DFT results

* MgO (Fm-3m), Hf on Mg's site, charge +2, no free-carrier scattering, 1e20 defects/cm³: HSE06 (partly with r2SCAN force constants) + T-matrix and Boltzmann transport (remark: the same calculation in r2SCAN missed its lab check on dopants that give free carriers; the defect's scattering is probably a little low) average rate of phonon scattering by defects at 2 THz 5.4 ns⁻¹, average rate of phonon scattering by defects at 3 THz 70 ns⁻¹, average rate of phonon scattering by defects at 4 THz 470 ns⁻¹, average rate of phonon scattering by defects at 6 THz 110 ns⁻¹, average rate of phonon scattering by defects at 8 THz 99 ns⁻¹, average rate of phonon scattering by defects at 12 THz 200 ns⁻¹
* oxidation of the Ge–Si bond in the SiGe cluster model Ge(GeH₃)(SiH₃)(OH)-SiH₃ by HO₂⁻ in water, 3 extra explicit H2O, [etchant] = 1 M, multistep oxidation pathway: B3LYP-D4/C-PCM (remark: this method missed its lab check; ωB97M-V's barriers for Ge and SiGe are far above those from measured etch rates) ΔG at 25 °C from the lower to the upper of the two points defining the ωB97M-V barrier 33.9 kJ mol⁻¹
* amorphous indium gallium zinc oxide with an atomic ratio of In:Ga:Zn = 2:1:1, Ga atom (bonded to 4 O; 3.93 Å from the defect) at interstitial H (charge -1; as H on metal; nearest metals Zn at 1.7 Å, In at 2.0 Å, Ga at 2.7 Å, In at 3.2 Å and In at 3.3 Å): LAK on r2SCAN geometries (remark: such values missed their lab check; a learned potential made the glass; usually not the lowest form at this charge) ⁷¹Ga C_Q -19.5 MHz
* zincblende gallium(III) arsenide, vacant gallium site (Va_Ga), net spin moment: 3 μB for charge 0, 2 μB for charge -1: HISS (remark: the spin is unsure; from an extrapolated curve; such barriers missed their lab check, and real ones can be far lower) classical barrier to electron trapping by the defect in charge state 0, from configuration-coordinate curves 0.81 eV, classical hole trapping barrier from configuration-coordinate potential energy curves, defect charge -1 before capture 0.04 eV
* attack by H₂O₂, with retention of its O–O bond, that ruptures the Hf–O bond of a Hf(OH)₃-OHf(OH)₃ cluster representing HfO₂ in aqueous medium, 3 additional explicit waters, etchant concentration 1 mol/L, via initial coordination of the entering group to the metal: PBE0-D3(BJ)/SMD//B3LYP-D4 (remark: this method missed its lab check; includes the metal's uptake of water; the metal may hold too few waters; forms with a further bridge, which can be much lower, were left out) G(INT3) − G(separated reactants) at 25 °C with the bond intact and a new non-water group bound to the metal -72.1 kJ mol⁻¹, free energy of TS4 (2 hydrogen transfers) relative to the isolated reactants at 25 °C -24.5 kJ mol⁻¹, Gibbs energy of the fourth intermediate relative to the separated reactants (with the bond whole and a new group other than water on the metal, 25 °C) -30.3 kJ/mol, free-energy difference at 25 °C (fifth transition state, with Hf–O cleavage, minus separated reactants) -25.9 kJ mol⁻¹, G_rel of the product complex (25 °C, reference: infinitely separated reactants) -36.2 kJ mol⁻¹
* amorphous InGaZnO4, Zn atom (bonded to 4 O; 3.63 Å from the defect) at interstitial H (charge +1; as a hydroxyl; nearest metals Ga at 2.5 Å, Zn at 2.5 Å, Zn at 2.7 Å, Ga at 2.8 Å and Ga at 3.0 Å): LAK on r2SCAN geometries (remark: such values missed their lab check; a learned potential made the glass; includes a lasting rearrangement of the glass; the sign means little, as η is near 1) QCC C_Q for Zn-67 -19.9 MHz
* gaseous Ir(C5Me5)(cod), name: (1,5-cyclooctadiene)(pentamethylcyclopentadienyl)iridium: binary-encounter-Bethe (BEB) theory on Hartree-Fock orbitals with an ωB97M-V threshold (remark: not checked against measurements; Hartree-Fock's electronic state may differ from DFT's) rate coefficient for ionization by electron impact (Maxwell–Boltzmann distribution, k_BT_e = 2 eV) 2.2e-15 m³/s, rate coefficient for ionization by electron impact (Maxwell–Boltzmann distribution, k_BT_e = 3 eV) 1.3e-14 m³/s, rate coefficient for ionization by electron impact (Maxwell–Boltzmann distribution, k_BT_e = 5 eV) 7.2e-14 m³/s, rate coefficient for ionization by electron impact (Maxwell–Boltzmann distribution, k_BT_e = 10 eV) 3.5e-13 m³/s
* gaseous YI3, name: yttrium triiodide: binary-encounter-Bethe (BEB) theory on Hartree-Fock orbitals with an ωB97M-V threshold (remark: not checked against measurements; Hartree-Fock's electronic state may differ from DFT's) peak value of the total electron ionisation cross-section Q_ion 19.5 Å², electron impact energy at maximum σ_ion 54 eV
* amorphous SiO2 with 4.1 OH per nm², reaction O-H* + Mo(C6H6)2 → O-Mo(C6H6)(C6H6·H)* at a full inhibitor layer of bis(dimethylamino)dimethylsilane (bound by SiMe2(NMe2)2 + H* → SiC4H12N* + C2H7N; 2.1 per nm²), less one molecule per cell,, 1.45 nm² cell: rev-vdW-DF2//r2SCAN+rVV10 (remark: not checked against measurements; a spectator ligand has slipped on or left its metal; a structure isn't fully relaxed; one patch of a glass that a learned potential made; the reference layer relaxed to a lower form; the slab has a lower form) ΔETS (vs. separated reactants) 1.33 eV, ETS(inhibited) − ETS(uninhibited), each at its best site 1.32 eV
* bare (111)-oriented iridium surface, I atom (in I2Ti; bonded to Ti, and to Ir of the surface; one of 2 alike) of reacted TiI4 (split into I2Ti (on Ir) and 2 × I (on Ir)), θ = 0.98 nm⁻²: r2SCAN ΔSCF on r2SCAN+rVV10 geometries (remark: its lab check passed, but had no case like this; other products may be lower) I 3d5/2 core-level binding energy relative to EF (calibrated against one experimental peak) 619.50 eV
* aqueous-phase deprotonation [Y(H₂O)₈]³⁺ → [Y(OH)(H₂O)₇]²⁺ + H⁺: ωB97M-V/SMD//B3LYP-D4 with 12 explicit outer waters (remark: this method missed its lab check; the method's mean absolute error on like measurements is 1.6 log units) acid dissociation constant (pKa) at 25 °C 6.4, standard reaction free energy ΔG° at 25 °C 36.4 kJ mol⁻¹
* wurtzite-type Al₀.₆₇Sc₀.₃₃N with yttrium substituted on 16.7% of the cation sites, film orientation (0001), -2% biaxial strain, single quasi-random Al₂₄Sc₁₆Y₈N₄₈ supercell, mono-domain: r2SCAN+rVV10 (remark: not checked against measurements) C11 261 GPa, C12 155 GPa, C13 134 GPa, C33 199 GPa, C44 79 GPa
* monoclinic (P21/c) Hf0.5Zr0.5O2 with Sc on 3.12% of the cation sites and Ta on 3.12% of the cation sites, stress-free, one quasi-random Hf15Zr15ScTaO64 cell: r2SCAN+rVV10 (remark: not checked against measurements) computed bandgap (counting any defect levels) 4.1 eV
* an extra Ir atom in fluorosilicate glass (SiOF) with 7% F, Fermi level at mid-gap: r²SCAN (remark: not checked against measurements; the glass is a bond-switching model) q of the most stable charge state 0.00 e
* gaseous IrCp(CO)(PF3), name: carbonyl(cyclopentadienyl)(trifluorophosphine)iridium: binary-encounter-Bethe (BEB) theory on Hartree-Fock orbitals with an ωB97M-V threshold (remark: not checked against measurements; Hartree-Fock's electronic state may differ from DFT's) peak value of the total electron ionisation cross-section Q_ion 22.7 Å², electron impact energy at maximum σ_ion 87 eV
* GeS₂ (amorphous), one Ar atom, in the limiting constriction of one cell, whose centre lies 2.34 Å from the nearest atom of the undistorted network, shortest contact 3.11 Å for Ar···S: rev-vdW-DF2 on r2SCAN+rVV10 geometries (remark: not checked against measurements; a learned potential made the glass; what the saddle joins is unconfirmed; the barrier is only a lower bound for its path) Ea for permeation (highest transition state on the easiest route through the glass vs. the free gas) 0.59 eV, energy barrier for diffusion along the easiest path through the glass (highest point minus lowest-energy site) 0.76 eV